Crystal & Space group & Method & Result \\
\hline
tetragonal Y2Cu7Al & P-4m2 & r2SCAN & mean Bader atomic volume of yttrium 15.4 Å^3; mean Bader atomic volume of copper 16.9 Å^3; mean Bader atomic volume of aluminum 10.5 Å^3 \\
tetragonal Hf5Mn4Ir & P4/mmm & r2SCAN & mean Bader atomic volume of hafnium 14.6 Å^3; mean Bader atomic volume of manganese 17.6 Å^3; mean Bader atomic volume of iridium 22.6 Å^3 \\
monoclinic In2CrF4 & P2/m & r2SCAN+U+rVV10 & mean Bader atomic volume of indium 23.8 Å^3; mean Bader atomic volume of chromium 10.2 Å^3; mean Bader atomic volume of fluorine 14.1 Å^3 \\
CuV2(PO4)3 & C2 & r2SCAN+U & mean Bader atomic volume of copper 11.7 Å^3; mean Bader atomic volume of vanadium 7.0 Å^3; mean Bader atomic volume of phosphorus 2.8 Å^3; mean Bader atomic volume of oxygen 14.9 Å^3 \\
monoclinic LaCoC & P2_1/c & r2SCAN & mean Bader atomic volume of lanthanum 21.4 Å^3; mean Bader atomic volume of cobalt 13.1 Å^3; mean Bader atomic volume of carbon 12.2 Å^3 \\
monoclinic BiScIn2S6 & P2_1/m & r2SCAN+rVV10 & mean Bader atomic volume of bismuth 22.7 Å^3; mean Bader atomic volume of scandium 10.6 Å^3; mean Bader atomic volume of indium 15.1 Å^3; mean Bader atomic volume of sulfur 28.6 Å^3 \\
monoclinic Ba3O2(PO4) & Cm & r2SCAN & mean Bader atomic volume of barium 26.3 Å^3; mean Bader atomic volume of phosphorus 3.0 Å^3; mean Bader atomic volume of oxygen 18.2 Å^3 \\
C6H4Au2Cl6N2S2 & C2/c & r2SCAN+rVV10 & mean Bader atomic volume of gold 19.2 Å^3; mean Bader atomic volume of carbon 10.8 Å^3; mean Bader atomic volume of nitrogen 11.2 Å^3; mean Bader atomic volume of hydrogen 5.2 Å^3; mean Bader atomic volume of sulfur 24.3 Å^3; mean Bader atomic volume of chlorine 30.5 Å^3 \\
LaRh2Ge & Cmcm & r2SCAN & mean Bader atomic volume of lanthanum 21.0 Å^3; mean Bader atomic volume of rhodium 20.8 Å^3; mean Bader atomic volume of germanium 15.7 Å^3 \\
hexagonal YPdAs & P-62m & r2SCAN & mean Bader atomic volume of yttrium 14.8 Å^3; mean Bader atomic volume of palladium 20.6 Å^3; mean Bader atomic volume of arsenic 22.6 Å^3 \\
SrZrPd6 & P4/mmm & r2SCAN & mean Bader atomic volume of strontium 15.1 Å^3; mean Bader atomic volume of zirconium 12.5 Å^3; mean Bader atomic volume of palladium 18.4 Å^3 \\
NbCuSi & Pnma & r2SCAN & mean Bader atomic volume of niobium 14.3 Å^3; mean Bader atomic volume of copper 12.5 Å^3; mean Bader atomic volume of silicon 15.0 Å^3 \\
L12 Pd3Au & Pm-3m & r2SCAN & mean Bader atomic volume of palladium 15.0 Å^3; mean Bader atomic volume of gold 17.2 Å^3 \\
orthorhombic RuAsP & Pmn2_1 & r2SCAN & mean Bader atomic volume of ruthenium 14.8 Å^3; mean Bader atomic volume of arsenic 16.9 Å^3; mean Bader atomic volume of phosphorus 15.3 Å^3 \\
monoclinic MnAs2 & C2/m & r2SCAN & mean Bader atomic volume of manganese 10.9 Å^3; mean Bader atomic volume of arsenic 20.0 Å^3 \\
triclinic KSn2MoF8 & P-1 & r2SCAN+U & mean Bader atomic volume of potassium 19.4 Å^3; mean Bader atomic volume of tin 22.0 Å^3; mean Bader atomic volume of molybdenum 13.0 Å^3; mean Bader atomic volume of fluorine 15.0 Å^3 \\